[ωB97M-V//r²SCAN+rVV10] β-ZrF4(100), reaction Zr(NH3)2* + 4 F* → Zr vacancy + ZrF4(NH3)2(g) at a top Zr atom (originally bonded to 6 F), 1.54 nm² cell (remark: not checked against measurements): E_des of the etch product = 4.31 eV
[RPBE//r²SCAN+rVV10] (100) surface of β-ZrF₄, reaction Zr(NH3)* + 4 F* → Zr vacancy + ZrF4(NH3)(g) at a top Zr atom (originally bonded to 6 F), 1.54 nm² supercell (remark: not checked against measurements): E_des of the etch product = 0.74 eV
[HSE06-D3(BJ)//r²SCAN+rVV10] a-AlF₃, reaction Al(C2H5)* + 2 F* → Al vacancy + AlF2(C2H5)(g) at a top Al atom (originally bonded to 5 F), 1.39 nm² supercell (remark: not checked against measurements; one site of one small amorphous model): E_des of the etch product = 3.82 eV
[r²SCAN+rVV10] amorphous Al₂O₃ with 7.2×10¹⁴ F atoms/cm², reaction Al(NH3)2* + 3 F* → Al vacancy + AlF3(NH3)2(g) at a top Al atom (originally bonded to 2 O and 2 F), 1.11 nm² supercell (remark: not checked against measurements; a state may be metastable; one patch of a glass that a learned potential made; the surface is metastable, as it has a lower form): E_des of the etch product = 3.04 eV
[ωB97M-V//r²SCAN+rVV10] chlorinated monoclinic HfO2(-111), with 9.2 Cl per nm², reaction Hf(acac)3* + Cl* → Hf vacancy + HfCl(acac)3(g) at a top Hf atom (originally bonded to 4 O and 3 Cl), 1.31 nm² cell (remark: not checked against measurements; a state may be metastable; crowded by its periodic images; includes the strain of a crowded layer; may include a rearrangement of the surface): E_des of the etch product = 2.16 eV
[HSE06-D3(BJ)//r²SCAN+rVV10] LaF3(0001), reaction La(TMEDA)* + 3 F* → La vacancy + LaF3(TMEDA)(g) (TMEDA = tetramethylethylenediamine) at a top La atom (originally bonded to 9 F), 1.33 nm² cell (remark: not checked against measurements): E_des of the etch product = 5.52 eV
[rev-vdW-DF2//r²SCAN+rVV10] (10-14) facet of MgCl₂, reaction Mg(C2H5)* + Cl* → Mg vacancy + MgCl(C2H5)(g) at a top Mg atom (originally bonded to 5 Cl), 1.56 nm² supercell (remark: not checked against measurements): E_des of the etch product = 2.52 eV
[r²SCAN+rVV10] amorphous HfOF2, reaction Hf(hfac)3* + F* → Hf vacancy + HfF(hfac)3(g) at a top Hf atom (originally bonded to 6 F), 1.39 nm² cell (remark: not checked against measurements; a state may be metastable; crowded by its periodic images; one site of one small amorphous model): E_des of the etch product = 3.04 eV